First-principles data

r²SCAN+rVV10//rev-vdW-DF2 gives the reaction NiCp(NO)(g) + 4 SiH3Cl(g) → NiSi2(s) + 2 SiCl2(g) + 2 C2H2(g) + CO(g) + 5 H2(g) + NH3(g) (remark: this method missed its lab check, putting depositions too far uphill) a ΔE_rxn (electronic) of 4.40 eV, a reaction free energy at 200 °C with each gas at 1 bar of 0.19 eV, a reaction free energy at 300 °C with each gas at 1 bar of -0.62 eV and a reaction free energy at 400 °C with each gas at 1 bar of -1.44 eV.
r²SCAN+rVV10 gives lone Y atom on a substrate-free pristine hexagonal bilayer SiO₂ membrane (remark: this method missed its lab check; the path didn't fully converge) an energy at the top of the pass-through barrier, relative to the atom far from the sheet of 0.71 eV and an energy of the penetration transition state referenced to bulk Y of 5.05 eV.
r2SCAN predicts that the hydrogen–carbon complex (Hᵢ–C(O)) in monoclinic HfO₂ (charge +3, at a 3-fold site of O, C1 symmetry, atom: the defect's C, with 1 H, 2 O and 3 Hf as neighbours) has a largest wavenumber from the one-atom partial Hessian (rest of the lattice frozen) of 1080 1/cm, a single-atom vibrational frequency along the axis of intermediate stiffness with all other atoms frozen of 801 1/cm and an Einstein wavenumber along the softest principal axis (all other atoms fixed) of 747 1/cm.
CCSD(T)//PBE0-D3(BJ) gives the gas-phase reaction GaMe2(vinyl) → GaHMe2 + C2H2 (remark: not checked against measurements) an enthalpy of reaction at 298 K of 168.9 kJ/mol.
rev-vdW-DF2//r²SCAN+rVV10 gives the reaction Br(g) → Br(surface) on initially clean Ru(0001) after adsorption of 5.3 Br atoms per nm² (surface unit cell of 0.76 nm²) (remark: r2SCAN+rVV10 missed its lab check) an integral reaction energy at this coverage, averaged from zero coverage of -3.76 eV.
r2SCAN gives the 11 O atoms (those within 4 Å of the defect) at an O vacancy (charge 0; the missing O was bonded to 1 Ga and 2 Zn; nearest metals Ga at 1.5 Å, Zn at 1.6 Å, Zn at 1.7 Å, Zn at 3.2 Å and Ga at 3.3 Å) in amorphous phase of In-Ga-Zn-O with 1:1:2 cation stoichiometry (remark: not checked against measurements; a learned potential made the glass) an average initial-state O 1s core-level binding energy shift relative to the same atoms in the defect-free structure of 0.01 eV.
HISS gives self-trapped holes (a peroxide at charge +2) in amorphous In-Ga-Zn oxide (In:Ga:Zn = 5:1:3) (mean over sites at the top of the valence band) (remark: a learned potential made the glass; not checked against measurements, and a related check on crystals missed) a (+2/0) thermodynamic transition level below the conduction band edge of 1.70 eV and a (+2/0) thermodynamic transition level above the valence band edge of 1.31 eV.
PBEsol predicts that the Rh (557) surface (#225) (unreconstructed (111) vicinal) (remark: not checked against measurements) has a vacuum work function of 5.12 eV. In the lab, Rh (Fm-3m) shows a work function of 4.81 eV (apparent Richardson value, uncorrected for temperature dependence, thermionic emission).
PBEsol predicts that the band of the Si-O stretch of OH bonded to Si (mixed with the motion of the slab's own bonds; bend of OH bonded to Si; the higher in wavenumber of 2 such; one mode per cell) on α-cristobalite SiO₂(101) surface with 4.9 single silanol groups per nm² (1.6 nm² supercell) has a mean bond distance of the stretching bonds of 1.641 Å.
B2GP-PLYP-D3(BJ)//ωB97X-D3(BJ) predicts that gaseous RhOCl2⁻ (triplet, anion of: dichlorooxorhodium) (remark: the singlet is spin-contaminated, so the true gap is probably about twice this) has an E_el(S = 0) − E_el(S = 1) of 0.25 eV.
r²SCAN + harmonic transition-state theory gives Arᵢ migration in RuAl (#221) (remark: not checked against measurements; the small cell strains the interstitial, raising its energy; the small cell strains the saddle, raising its energy; the barrier differs much at the rougher settings that chose the path; rough, as the barrier is comparable to kT; most of the impurity would be trapped at vacancies, so a measured diffusivity would be lower) a log₁₀[D(100 °C)/(m² s⁻¹)] of -8.6, a log₁₀[D(400 °C)/(m² s⁻¹)] of -8.0, a log₁₀[D(800 °C)/(m² s⁻¹)] of -7.7, a diffusion E_a (local Arrhenius slope, 400 °C) of 0.11 eV and a log₁₀[D₀/(m² s⁻¹)] at 400 °C of -7.2.
LAK + Landauer transport gives interstitial C at the Σ = 51 asymmetric grain boundary (1 4̄ 0)/(1̄0 2̄ 7) (48.9°) in bcc-Mo (number 1 of 123 candidate sites, most stable first, ranked by a machine-learned force field, solute areal density 0.81 nm⁻²) (remark: the same calculation in r2SCAN missed its lab check on pure metals' clean boundaries) a RA_doped − RA_clean of -0.025 fΩ m², a resistance–area product (RA) of 1.04 fΩ m², a ⟨R⟩ for electrons impinging from the (1 4̄ 0) grain of 55.9 %, a ⟨R⟩ for electrons impinging from the (1̄0 2̄ 7) grain of 53.8 % and a Landauer conductance per unit area of 0.5272 ×10¹⁵ S/m².